DFT results

Compound, Space group, System, Method, Remark, Isotropic hyperfine coupling constant of ¹⁰⁷Ag [MHz], b(¹⁰⁷Ag) (A∥ = a + 2b) [MHz]
α-quartz silica, "P3_221, no. 154", "silicon-site silver (AgSi), charge +1, spin 1, about C1 symmetry, nucleus: Ag with 4 O at 1.89 to 2.23 Å, part of the defect, 2.23 Å from the atom with the most spin", DD-PBE0 on HSE06 geometries, "transition-metal guests' couplings missed their lab check; a lower, rearranged state exists; may be spin-contaminated; the orbital term is left out, and may be large", 17.1, 3.28